First-principles data

α-Al$_2$O$_3$(0001), hydroxylated, 15.3 bridging OH groups/nm², reaction O-MoF5* + H2O → O-MoF4(OH)* + HF (co-reactant's ligand exchange; following O-H* + MoF6 → O-MoF5* + HF; the grafted Mo is bonded to one O of the surface), 1.37 nm² cell
functional: ωB97M-V//r2SCAN+rVV10
remark: not checked against measurements
pre-reaction adsorption energy, negative when bound: -0.66 eV
best-site reaction energy including product desorption, from separated reactants to separated products (best of the sites found): 0.12 eV
E$_{rxn}$ with the gaseous product still adsorbed, relative to the separated reactants: -0.50 eV

(001) SnF$_4$, ligand transfer F* + SiCl4 → Cl* + SiFCl3, which hands Cl to a top Sn atom (originally bonded to 6 F), 1.65 nm² cell
functional: HSE06-D3(BJ)//r2SCAN+rVV10
remark: not checked against measurements
binding energy of the reactant on the surface before reaction (negative if bound): -0.33 eV
reaction energy at infinite separation of both reactants and products: -0.86 eV
energy change from the separated reactants to the products as adsorbed, desorption not included: -1.26 eV
E$_{des}$ of the gaseous product: 0.40 eV

Si$_{0.5}$Ge$_{0.5}$(100)-2×1 capped with one Cl per dimer atom, etch step (*Ge)(*GeCl)(*Si)SiCl + Cl2(g) → (*GeCl)(*Si)SiCl2 + *GeCl (Cl2 breaking the Si-Ge back bond), 1.22 nm² cell
functional: r2SCAN+rVV10
remark: not checked against measurements; one random arrangement of the alloy
binding energy of the reactant on the surface before reaction (negative if bound): -0.21 eV
product energy with respect to the separated reactants: -1.56 eV

Si(100)(2×1)-H, one H atop each dimer atom, etch step (*Ge)2(*SiH)SiH + HCl(g) → (*Ge)2SiHCl + *SiH2 (HCl breaking the Si-Si dimer bond; Ge in place of two of the site's Si neighbours), 1.18 nm² cell
functional: RPBE//r2SCAN+rVV10
remark: not checked against measurements
binding energy of the reactant on the surface before reaction (negative if bound): 0.08 eV
product energy with respect to the separated reactants: -0.46 eV

hydroxylated β-Ga$_2$O$_3$ substrate, (010) face, OH site density 5.8 nm^-2 (terminal) and 5.8 nm^-2 (bridging), reaction O-H* + SiMe3(NMe2) → O-SiMe3* + HNMe2 (first ligand exchange), 1.37 nm² cell
functional: r2SCAN+rVV10
remark: not checked against measurements
pre-reaction adsorption energy, negative when bound: -0.95 eV
E$_{rxn}$ (separated products vs. separated reactants): -0.98 eV

hydroxylated α-cristobalite SiO$_2$(101) with 4.9 single silanols per nm², reaction O-AlEt2* + NH3 → O-AlEt(NH2)* + C2H6 (co-reactant's ligand exchange; following O-H* + AlEt3 → O-AlEt2* + C2H6; the grafted Al is bonded to one O and one OH of the surface), 1.63 nm² cell
functional: ωB97M-V//r2SCAN+rVV10 with a CCSD(T) cluster correction
remark: not checked against measurements
pre-reaction adsorption energy, negative when bound: -1.02 eV
E$_{rxn}$ (separated products vs. separated reactants): -0.48 eV
E$_{rxn}$ with the gaseous product still adsorbed, relative to the separated reactants: -0.79 eV
product desorption energy: 0.31 eV

bare Si(001)-2×1 surface, reaction SiH3CH3(g) → SiH2CH3* + H* (dissociative adsorption; SiH2CH3 goes to the C atom and H to the Si atom) at the two atoms of one dimer (bare Si and bare C), 2.36 nm² cell
functional: rev-vdW-DF2//r2SCAN+rVV10
remark: not checked against measurements
pre-reaction adsorption energy, negative when bound: -0.36 eV
E$_{rxn}$ (product vs. separated reactants): -2.14 eV

(110) face of germanium capped with hydrogen atoms, reaction AsH3(g) + H* → AsH2* + H2(g) (exchange with a surface group; the two bonds swap partners) at a surface Ge atom, 1.36 nm² cell
functional: r2SCAN+rVV10
remark: not checked against measurements
pre-reaction adsorption energy, negative when bound: -0.15 eV
E$_{rxn}$ (separated products vs. separated reactants): -0.49 eV
E$_{rxn}$ with the gaseous product still adsorbed, relative to the separated reactants: -0.52 eV
product desorption energy: 0.04 eV

amorphous InGaZnO$_4$ with 6.9 OH groups per square nanometer, reaction O-H* + Ta(NtBu)(NEt2)3 → O-Ta(NtBu)(NEt2)2* + HNEt2 (first ligand exchange), 1.16 nm² cell
functional: r2SCAN+rVV10
remark: not checked against measurements; one patch of a glass that a learned potential made
pre-reaction adsorption energy, negative when bound: -1.60 eV
E$_{rxn}$ (separated products vs. separated reactants): -1.66 eV
best-site reaction energy including product desorption, from separated reactants to separated products (best of the sites found): -2.48 eV
E$_{rxn}$ with the gaseous product still adsorbed, relative to the separated reactants: -1.61 eV

amorphous AlOF, ligand transfer F* + SiCl2(CH3)2 → Cl* + SiFCl(CH3)2, which hands Cl to a top Al atom (originally bonded to 4 F and 2 O), 1.39 nm² cell
functional: rev-vdW-DF2//r2SCAN+rVV10
remark: not checked against measurements; one site of one small amorphous model; the starting site has a lower form
binding energy of the reactant on the surface before reaction (negative if bound): -0.70 eV
reaction energy at infinite separation of both reactants and products: -0.10 eV
energy change from the separated reactants to the products as adsorbed, desorption not included: -1.08 eV
E$_{des}$ of the gaseous product: 0.97 eV

a-Si$_3$N$_4$ surface at coverages of 4.3 nm⁻² for NH$_2$ and 4.3 nm⁻² for NH, etch step (*N)3Si(NH2) + H2O(g) → (*N)2Si(NH2)(OH) + *NH (H2O breaking the Si-N back bond), at the Si that starts bonded to N at 1.72, N at 1.75, N at 1.77 and N at 1.77 Å, whose 1.77 Å bond breaks, 1.16 nm² cell
functional: HSE06-D3(BJ)//r2SCAN+rVV10
remark: not checked against measurements; one patch of a glass that a learned potential made; one site of one small amorphous model; the surface is metastable, as it has a lower form
initial-state adsorption energy E$_{ad}$ (negative for binding): -0.68 eV
product energy relative to the separated reactants at the best site found: -0.65 eV

fluorinated m-HfO$_2$($\bar{1}$11) with 18.3 F/nm², ligand transfer F* + AlCl(CH3)2 → Cl* + AlF(CH3)2, which hands Cl to a top Hf atom (originally bonded to 5 F and 3 O; already with 2 Cl in place of as many F; already 2.8 Å from its original site), 1.31 nm² cell
functional: ωB97M-V//r2SCAN+rVV10
remark: not checked against measurements; the starting surface has a lower form; the surface is metastable, as it has a lower form
binding energy of the reactant on the surface before reaction (negative if bound): -1.32 eV
reaction energy at infinite separation of both reactants and products: -0.06 eV
energy change from the separated reactants to the products as adsorbed, desorption not included: -1.75 eV
E$_{des}$ of the gaseous product: 1.70 eV